[HSE06 on r2SCAN geometries] low-density non-crystalline InGaZnO4 (mass density 4.75 g/cm³), In atom (bonded to 6 O at 2.15 to 2.27 Å), defect-free, melt-quenched sample 1 (remark: such values missed their lab check, which had only other elements; a learned potential made the glass): indium-115 quadrupolar coupling C_Q = 168 MHz
[r2SCAN+rVV10] hydroxylated m-HfO2(-111) with 2.3 terminal and 2.3 bridging OH groups per nm², reaction O-Hf(NEtMe)3* → O-Hf(NEtMe)(NMeCHMe)* + HNEtMe (hydrogen transfer between ligands; following O-H* + Hf(NEtMe)4 → O-Hf(NEtMe)3* + HNEtMe; the grafted Hf is bonded to two O of the surface), 1.31 nm² slab cell: Hf-C internuclear distance across the new bond in the optimized product structure = 2.23 angstrom
[r2SCAN+rVV10] α-cristobalite SiO2(101) with 4.9 single Si-OH groups per nm², reaction O-SiMe3* + OH → O-SiMe2(OH)* + Me (ligand's substitution by a radical; following O-H* + SiMe3(NMe2) → O-SiMe3* + HNMe2; the grafted Si is bonded to one O of the surface), 1.63 nm² slab cell: change in the pre-reaction adsorption energy on including ZPE = 0.06 eV
[RPBE//rev-vdW-DF2] Langmuir–Hinshelwood step cyclo[C(CHCH)CHCHCHCHCH](a) + O(a) → cyclo[C(CHC)CHCHCHCHCH](a) + OH(a) over Ru(0001) (remark: not checked against measurements): ΔE of reaction with adsorbates at infinite separation = 0.44 eV
[r2SCAN+rVV10] 2×1-reconstructed Si(001), otherwise H-terminated, reaction Si4H10(g) → Si2H5* + Si2H5* (dissociative adsorption) at the two atoms of one dimer (bare Si and bare Si), 2.36 nm² slab cell: Si-Si distance at the transition state (a bond that the reaction forms, shorter of two) = 2.59 Å, Si-Si distance at the transition state (a bond that the reaction forms, longer of two) = 2.99 Å, TS bond length of the Si–Si bond that is cleaved = 2.48 angstrom, ν_i(TS), lower bound = 230 cm-1
[LDA] wurtzite AlN with 12.5% Be and 12.5% Hf on the cation sublattice, cell and ions relaxed to zero stress, single Al36Be6Hf6N48 SQS cell (remark: linear only in small fields): ε_⊥^S (static, E ⊥ c) = 9.60, c-axis static dielectric constant, strain-clamped = 14.29